Computed values

HSE06 + transition-state theory with a kT/h prefactor predicts that the •Si≡C3 defect near the interface of SiO2 on polar-face 4H-SiC in model 3 (0.6 Å into the 4H-SiC from interface 1, the Si face, (0001), of 4H-SiC against SiO2, total charge +1, reaction: Si-H → bare Si + H in a nearby bond) (remark: one path at one site in one model; the bonds that change differ from those named; this method missed its lab check) has a log10 of the backward rate constant in s⁻¹, including ZPE correction, at 125 °C of 2.3 and a log10 of the backward rate constant in s⁻¹, including ZPE correction, at 400 °C of 6.9. HISS + transition-state theory with a kT/h prefactor predicts that an As dangling-bond centre with one As, one Ga and one In neighbour near the interface of Al2O3 and As-terminated In0.5Ga0.5As(001) (1.4 Å into the In0.5Ga0.5As from interface 2, the lower As-terminated (001) face of In0.5Ga0.5As against Al2O3, total charge 0, reaction: among the atoms of As• + H2O, a step that breaks O-H and forms As-H) (remark: one path at one site in one model; a more direct path may be much lower; not checked against measurements) has a log10 of the backward rate constant in s⁻¹, including ZPE correction, at 125 °C of 8.8 and a log10 of the backward rate constant in s⁻¹, including ZPE correction, at 400 °C of 10.7. r2SCAN+rVV10 + transition-state theory with a kT/h prefactor predicts that non-defect In-O bond near the interface of a-InGaZnO4 covered by a-Al2O3 (3.3 Å into the amorphous InGaZnO4 from interface 2, total charge 0, reaction: In-O + H2 → In-H + H-O) (remark: one path at one site in one model; may include a change elsewhere in the stack; the products have a lower arrangement; not checked against measurements) has a log10 of the backward rate constant in s⁻¹, including ZPE correction, at 125 °C of 10.9 and a log10 of the backward rate constant in s⁻¹, including ZPE correction, at 400 °C of 11.9. HISS + transition-state theory with a kT/h prefactor gives a Si dangling bond (backed by three Si, a centre of the Pb family) near the interface of SiO2 on Si(001) (model 2) (1.2 Å into the Si from interface 2, total charge 0, reaction: Si-H + HF → Si-F + H2) (remark: one path at one site in one model; more than one step, with one saddle converged; the products have a lower arrangement; not checked against measurements) a log10 of the backward rate constant in s⁻¹, including ZPE correction, at 125 °C of -12.8 and a log10 of the backward rate constant in s⁻¹, including ZPE correction, at 400 °C of -2.1. HISS + transition-state theory with a kT/h prefactor gives a Si•(Si₂O) dangling bond near the SiO2/Si0.75Ge0.25(001) interface with the Si0.75Ge0.25 held to the Si in-plane lattice (0.7 Å into the Si0.75Ge0.25 from interface 2, total charge +1, reaction: Si-H → bare Si + H in a nearby bond) (remark: one path at one site in one model; the same calculation in HSE06 missed its lab check) a log10 of the backward rate constant in s⁻¹, including ZPE correction, at 125 °C of 2.6 and a log10 of the backward rate constant in s⁻¹, including ZPE correction, at 400 °C of 7.1. r2SCAN + transition-state theory with a kT/h prefactor predicts that O vacancy in the vicinity of the a-InGaZn4O7/a-Al2O3 interface (2.6 Å into the amorphous InGaZn4O7 from interface 2, total charge +2, reaction: H in the O vacancy + H on a nearby anion → the vacancy + H2) (remark: one path at one site in one model; not checked against measurements) has a log10 of the backward rate constant in s⁻¹, including ZPE correction, at 125 °C of 8.1 and a log10 of the backward rate constant in s⁻¹, including ZPE correction, at 400 °C of 10.3. RPBE + transition-state theory with a kT/h prefactor gives a threefold-coordinated Si atom bonded to two Ge and one O close to the interface between a HfO2/SiO2 bilayer and Si0.75Ge0.25(001) epitaxially strained to Si (0.4 Å into the Si0.75Ge0.25 from interface 4, the lower (001) face of Si0.75Ge0.25 against SiO2, total charge 0, reaction: among the atoms of Si-H + HCl, a step that breaks Si-H, O-H and Hf-Cl and forms Si-Cl and H-H) (remark: one path at one site in one model; a more direct path may be much lower; the products have a lower arrangement; not checked against measurements) a log10 of the backward rate constant in s⁻¹, including ZPE correction, at 125 °C of 2.3 and a log10 of the backward rate constant in s⁻¹, including ZPE correction, at 400 °C of 6.9.